[HSE06 without dispersion (on r²SCAN+rVV10's structures)] α-stannous sulfide, scheme: MBD-FI, parts: layers: HSE06 interlayer binding energy without van der Waals correction = 10.6 meV/Å^2
[HSE06 without dispersion (on r²SCAN+rVV10's structures)] germanium(II) sulfide (space group Cmcm), scheme: MBD-FI, parts: layers: HSE06 interlayer binding energy without van der Waals correction = 5.5 meV/Å^2
[the tool for HSE06 with many-body dispersion] SiSeS (space group P2₁/c), scheme: MBD-FI, parts: layers: HSE06 interlayer binding energy without van der Waals correction = -3.5 meV/Å^2
[HSE06 without dispersion (on r²SCAN+rVV10's structures)] manganese bismuth telluride (space group R-3m), scheme: MBD-FI, parts: layers: HSE06 interlayer binding energy without van der Waals correction = 1.1 meV/Å^2
[HSE06 without dispersion (on r²SCAN+rVV10's structures)] silicon monotelluride (space group Cmc2₁), scheme: MBD-FI, parts: layers: HSE06 interlayer binding energy without van der Waals correction = 0.7 meV/Å^2